Calculated properties

[r2SCAN+rVV10] Sr2GaSbTe5 in Cmc21: mean atomic volume = 32.8 Å³ per atom
[DFT (r2SCAN)] BaRe2O8·H2O in P-1: m_e* (23° from [110]) = 13 m₀, m_e* at 25° from b = 19 m₀, electron effective mass along a direction 15° from the reciprocal axis c* = 32 m₀
[DFT (r2SCAN)] URe2 in Cmcm (remark: metallic, and in good metals electrons carry most of the heat): B/G = 6.67, speed of sound (longitudinal) = 3.53 km s⁻¹, sound velocity v_T (shear mode) = 1.25 km s⁻¹, Debye-averaged speed of sound = 1.42 km s⁻¹, Θ_D = 161 K, minimum lattice thermal conductivity κ_min = 0.49 W/(m K)
[hybrid DFT (HSE06)] Cs2Bi2ZnSe5 in Pnma: theoretical energy band gap = 2.03 eV
[DFT (r2SCAN)] Mg6Ag5Zn in P2/m: hyperbolic bandwidth = 0.00 eV, average imaginary part of the interband relative permittivity (800–2500 nm) = 23
[r2SCAN+SOC] RbOH·H2O in Cmc21: magnitude of the valence-band spin splitting = 5 meV, magnitude of the conduction-band spin splitting = 0.00 meV
[r2SCAN+rVV10] K2PbNpSe4 in P2/m: absolute value of the spin moment μ_S at the Np site (SOC included) = 2.92 μB
[r2SCAN+rVV10 shifted to the HSE06 gap] FrAg2AuS2 in C2/m: RI (long-wavelength limit) = 2.30, high-frequency dielectric constant = 5.30, refractive index at 589 nm = 2.46, long-wavelength refractive-index anisotropy = 0.224, double refraction for 589 nm light = 0.320, Abbe number (ν_d) = 9.5